Crystal & Symmetry & Case & Method & Energy difference ΔE with respect to the unstrained lattice [meV/atom] & Average of the two in-plane principal stresses (tension taken as positive) [GPa] \\
\hline
BaAg2TiSe4 & I222 & -1% biaxial strain in the (001) plane & DFT-PBEsol & 1.137 & -0.650 \\
Ba2ZrTiO6 & P4mm & biaxially strained by -1.5% in the (110) plane & DFT-PBE & 6.563 & -4.932 \\